Computed values

AlCu2Pt (#123); MS2; formation energy -0.49 eV/atom
In2BiSbTe6 (#6); TM (remark: doubtful: it includes the strain energy of another functional's geometry); formation energy -0.24 eV/atom
ordered CaIn2Si1.5Ge0.5 (#8); r2SCAN meta-GGA; formation energy -0.25 eV/atom
NbHf2N (#65); HSE06 hybrid DFT; formation energy -0.81 eV/atom
ordered Sn0.2Ge0.8Se0.8Te0.2 (#160); optB86b-vdW; formation energy -0.29 eV/atom
BaPtO3 (barium platinate) (#186); r2SCAN meta-GGA; formation energy -1.72 eV/atom
Sc2BAlN4 (#156); r2SCAN meta-GGA; formation energy -1.24 eV/atom
ZnLiKTe2 (#156); SevenNet-l3i5 (machine-learned potential); formation energy -0.85 eV/atom